DFT results

When the [Pt(C2H4NO2)2] species in an aqueous medium (square planar, singlet, ligand bound by 2 amine N and 2 carboxyl O; ligand, in any protonation state: glycinate) is calculated with ωB97M-V/SMD//B3LYP-D4 with no outer waters, the HOMO energy is -9.467 eV, the LUMO energy (may be a diffuse state) is 0.751 eV, the continuum solvation energy is -197.0 kJ/mol and the dipole moment is 21.20 D. When Pd on Hf's site in monoclinic HfO2 (space group P21/c) (charge -3, spin 1/2, about C1 symmetry, nucleus: O with 3 Hf at 2.11 to 2.16 Å and 1 Pd at 2.26 Å, 2.26 Å from the atom with the most spin) is calculated with r2SCAN on HSE06 geometries (remark: in a test radical the isotropic part was over 25% off the all-electron value), the isotropic ¹⁷O hyperfine coupling a is -57.6 MHz and the axial ¹⁷O hyperfine coupling b (A∥ = a + 2b) is -12.7 MHz. When a pair made of La at the Hf position and Ta at the Hf position (La_Hf–Ta_Hf) in ordered Hf0.5Zr0.5O2 (space group Pc, #7) (polar orthorhombic phase, Hf and Zr in alternate (001) planes, charge +1, spin 1/2, about C1 symmetry, nucleus: Zr with 7 O at 2.01 to 2.33 Å, 2.1 Å from the atom with the most spin) is calculated with HSE06 hybrid DFT (remark: a lower, rearranged state exists; the isotropic part is numerically unsure by about 3 MHz; the isotropic part lacks core polarization), the isotropic ⁹¹Zr hyperfine coupling a is 15.0 MHz. When an O atom (bonded to 3 Al at 1.81 to 1.83 Å; 2.4 Å from the defect's centre; 3.9 Å into the amorphous Al2O3 from the other interface) at an O vacancy (charge 0; 5.2 Å into the amorphous Al2O3 from the interface) in a stack of amorphous ZrO2 film on amorphous Al2O3 is calculated with PBEsol ΔSCF on HSE06 geometries (remark: atoms' shifts narrowly missed their lab check; one small model of the interface), the core-level O 1s binding-energy shift (relative to the same atom without the defect) is 0.20 eV, the initial-state part of the O 1s shift (relative to the same atom without the defect) is 0.41 eV and the final-state (screening) part of the O 1s shift (relative to the same atom without the defect) is -0.21 eV. When an N atom (bonded to 2 C and Ti, and to Ti of the surface; one of 2 alike) of intact adsorbed Ti(NMe2)4 on clean C54 TiSi2(001) surface (adsorbed at an areal density of 0.64/nm²) is calculated with PBEsol ΔSCF on r2SCAN+rVV10 geometries (remark: its lab check passed, but had no case like this; the thin slab distorts; the surface is metastable, as it has a lower form; partly dissociated, with a bond stretched by over 18%), the core-level N 1s binding energy (from the Fermi level, calibrated to one measured line) is 398.25 eV. When the reaction Hf* + 4 F* + Sn(acac)2(g) → Hf vacancy + HfF3(acac)(g) + SnF(acac)(g) at a top Hf atom (originally bonded to 6 F) on non-crystalline HfOF2 (1.39 nm^2 surface supercell) is calculated with RPBE//r2SCAN+rVV10 (remark: r2SCAN+rVV10 missed its lab check on which materials etch; one site of one small amorphous model), the overall reaction energy per atom removed is 0.25 eV. We ran rev-vdW-DF2 on a 5-layer stack of BN in Ab Bc Cb Bc Ca stacking (stacking order: bottom → top, anions: uppercase) (remark: not checked against measurements; this method probably binds layers somewhat too strongly) and found that its interlayer binding energy (per interface) is 21.24 meV/Å². When an O atom (neighbours In at 2.07 Å (which has 4 O), Ga at 2.11 Å (6 O), In at 2.17 Å (6 O), In at 2.21 Å (5 O)) in amorphous InGaO_x (In/Ga = 3/1) (melt-quench model no. 7, without defects, 1 eV smearing, energy calibration from the experimental ZnO peak position) is calculated with r2SCAN with half a core hole (remark: such values missed their lab check; a learned potential made the glass), the onset of the O K-edge absorption (where the cross-section reaches 0.25 Mb) is 531.72 eV, the centroid of the O K-edge absorption (over 528 to 548 eV) is 538.52 eV, the peak energy of the O K-edge absorption (1st of 3 peaks) is 533.6 eV, the peak energy of the O K-edge absorption (2nd of 3 peaks) is 536.2 eV and the peak energy of the O K-edge absorption (3rd of 3 peaks) is 539.1 eV. We ran ωB97M-V/SMD//B3LYP-D4 on the second transition state in the aqueous cleavage of the Si-H bond of Si(OH)3-H by water (helped by H3PO4) (3 further explicit waters, etchant at 1 mol/L, associative path; at this point: Si-H breaks and 4 H transfers) and found that its Si-H Wiberg bond order (bond to the leaving group) is 0.39, its intrinsic atomic orbital charge on the central Si is 1.78 e and its intrinsic atomic orbital charge on the leaving H is -0.30 e. We ran HSE06 ΔSCF on r2SCAN+rVV10 geometries on a surface Ti atom (bonded to 5 O, and to O of the adsorbate; 0.7 Å below the adsorbate-free surface's top heavy atom) beside intact adsorbed iPrOH on clean anatase TiO2(101) (adsorbed at an areal density of 0.86/nm²) (remark: its calibration, in a metal, may not carry over; less sure for a transition metal in a compound) and found that its core-level Ti 2p3/2 binding energy (from the vacuum level of the adsorbate-free surface, calibrated to one measured line) is 463.73 eV. We ran HSE06 on r2SCAN geometries on a Zn atom (bonded to 4 O; 3.06 Å from the defect) at interstitial H (charge +1; as a hydroxyl; nearest metals Ga at 2.4 Å, Ga at 2.4 Å, Zn at 2.4 Å, Ga at 2.8 Å and Zn at 3.1 Å) in a-In–Ga–Zn–O with cation ratio In:Ga:Zn = 1:4:1 (remark: such values missed their lab check; a learned potential made the glass) and found that its quadrupole coupling C_Q of ⁶⁷Zn is 18.3 MHz. When the band of the symmetric C-H stretch of CH3 bonded to C (3 modes per cell) at the reacting site after the step Si-H* + Hf(NEtMe)4 → Si-Hf(NEtMe)3* + HNEtMe on H/Si0.5Ge0.5(100)-(2×1) with two H per dimer (one on each atom) (supercell cross-section 1.2 nm²) is calculated with DFT (PBEsol) (remark: not checked against measurements; one random arrangement of the alloy; the product may have lower forms; rough, from few k-points), the infrared intensity (per cell, summed over both in-plane directions) is 97 km/mol. We ran r2SCAN meta-GGA on Cu at the La position (Cu_La) in hexagonal lanthanum oxide (space group P-3m1, #164) and found that its distance from the Cu atom to its nearest neighbour, O (charge +4) is 1.84 Å, its displacement of the Cu atom from the lattice site (charge +4) is 0.99 Å, its distance from the Cu atom to its nearest neighbour, O (charge +3) is 1.84 Å, its displacement of the Cu atom from the lattice site (charge +3) is 1.03 Å, its distance from the Cu atom to its nearest neighbour, O (charge +2) is 1.85 Å and its displacement of the Cu atom from the lattice site (charge +2) is 1.02 Å. When Hg on C's site in C (space group Fd-3m) (charge 0, spin 1, about C2v symmetry, nucleus: Hg with 4 C at 1.91 to 1.96 Å, part of the defect, 1.96 Å from the atom with the most spin) is calculated with PBEsol on HSE06 geometries, the net spin on the atom (in its Voronoi cell) is 0.290 electrons. We ran HSE06 hybrid DFT on Pca2₁ Hf0.5Zr0.5O2 with Sr on 3.12% and Ta on 6.25% of the cation sites (σ = 0, Zr15Hf14Ta2SrO64 SQS (one configuration), monodomain, direction 1 = longest axis, direction 3 = +P defined from the fluorite structure) (remark: not checked against measurements) and found that its piezoelectric constant d33 is -1.6 pm/V, its piezoelectric constant d31 is -5.1 pm/V, its piezoelectric constant d32 is -1.9 pm/V, its piezoelectric constant d15 is -3.6 pm/V, its piezoelectric constant d24 is 7.3 pm/V and its piezoelectric constant d33,f of a clamped film (along c) is -3.49 pm/V. When CH2CH(CH)O(a) → CHCH(CH)O(a) + H(a) on the Rh(100) facet is calculated with RPBE//rev-vdW-DF2, the activation barrier from the adsorbed reactant is 0.75 eV.